Task: estimate the HSE12s+SOC result for a slab model of the (11-20) surface of TiTaZnC (titanium tantalum zinc carbide) (film thickness ~9 Å, plane indexed on the ordered lattice, Al replacing the outermost Ti atoms).
Answer: density of states within about 0.2 eV of the Fermi level 0.364 states/eV per atom

Q: What does r2SCAN give for the (101) surface of Ba4AgIn (P4/mmm) (7.9 Å film)?
A: The density of states within about 0.2 eV of the Fermi level is 0.935 states/eV per atom.

Task: estimate the HSEsol result for a (100)-oriented surface of Sc2Pt5Zn intermetallic (Pbam) (13.9 Å slab).
Answer: density of states within about 0.2 eV of the Fermi level 0.208 states/eV per atom

Task: estimate the vdW-DF2 result for a (100)-oriented surface of Sc3CAs (Cmcm) (3.5 Å slab).
Answer: density of states within about 0.2 eV of the Fermi level 1.253 states/eV per atom